| Formula | Symmetry | System | Method | Result |
|---|---|---|---|---|
| mullite-type Al4Bi2O9 | - | S_{O} (site 2 of 4), 1 in 18 | B3LYP | calculated widest gap near the Fermi level 4.045 eV; calculated gap between filled and empty levels 4.045 eV |
| GaCl | No. 12 | two-dimensional structure, 4 layers | rVV10 | ionization energy 4.98 eV |
| CrNaSe2 | No. 160 | Cl_{Se} (site 2 of 2), 1 in 14 | PBEsol+DMFT | largest lasting moment of a d shell in the paramagnet 3.558 μB; largest instantaneous moment of a d shell 3.716 μB |
| ordered CdS0.6Se0.4 | No. 71 | - | HSE | calculated band gap 0.64 eV |